Formula	Case	Method	Remark	Result
electron-attachment-induced cleavage of vapor-phase RuH4 into neutral RuH3 and the atomic hydrogen anion	-	PBE0-D3(BJ)//ωB97X-D3(BJ)	not checked against measurements	thermochemical threshold energy at 0 K 2.20 eV
loss of one H atom from adsorbed CH3C(CH3)NH to the surface, forming CH3C(CH3)N* and H*, on Si-terminated Mo3Si(110)	-	rev-vdW-DF2	not checked against measurements	reaction energy (each species adsorbed separately) 0.02 eV
sapphire (alumina)	defect pair of the Al vacancy and Mg incorporated on the Al sublattice, charge -1, spin 1/2, about C1 symmetry, nucleus: Al with 6 O at 1.82 to 2.03 Å, 1.86 Å from the atom with the most spin	HSE06	the ground state is unsure; the isotropic part lacks core polarization	principal ²⁷Al hyperfine value (smallest in size) -16.2 MHz; principal ²⁷Al hyperfine value (middle in size) -20.0 MHz; principal ²⁷Al hyperfine value (largest in size) -20.2 MHz
a free-standing (100) film of 8 cation layers cut from polar orthorhombic (Pmn21) HfO2	indexed on a 3.4 × 5.1 × 3.8 Å cell, bare	r²SCAN+rVV10	not checked against measurements	surface stress along the cell's 5.13 Å edge (positive if tensile) -0.37 N/m; surface stress perpendicular to the cell's 5.13 Å edge (positive if tensile) 3.61 N/m; magnitude of the shear surface stress along the cell's 5.13 Å edge 0.02 N/m
Mo adatom on free-standing 1L 1H-MoSe2 with one top-face Se atom exchanged for O	-	rev-vdW-DF2 on r²SCAN+rVV10 geometries	not checked against measurements; a trap on the path costs more to leave; from below, a trap on the path costs more to leave; assumes that the spin changes freely; this method shows no barrier at that structure	barrier to pass through the sheet from where it lands (from below) -0.05 eV
neutral Sb atom interacting with a neutral Ba atom in vacuum	lowest state found, impact parameter b = 0, vs. Ecm	scalar-relativistic r²SCAN	not checked against measurements	distance of closest approach (at 1000 eV) 0.746 Å; distance of closest approach (at 3000 eV) 0.536 Å
freestanding ZrO2 membrane with (001) faces and 6 cation layers, derived from the tetragonal P42/nmc polymorph	indexed in a 3.6 × 3.6 × 5.2 Å basis, double-sided HF adsorption, 2 per side per 26 Å² cell	r²SCAN+rVV10	not checked against measurements; it may have no barrier to the lower form; sensitive to the arrangement of H; only metastable; the k-mesh can miss a band edge	electron affinity (from the bulk band edge, mean of both faces) 3.49 eV
Mo substituting for Ni at the Σ3 (112)[1-10] symmetric tilt grain boundary in CsCl-type NiAl	4.98 solute atoms per nm²	LAK + Landauer transport	the same calculation in r2SCAN missed its lab check on pure metals' clean boundaries; may not be converged	specific resistance added to the clean boundary's 0.8 fΩ m²; specific resistance 1.11 fΩ m²; mean electron reflection probability 53.6 %; Landauer conductance per area 0.4848 ×10¹⁵ S/m²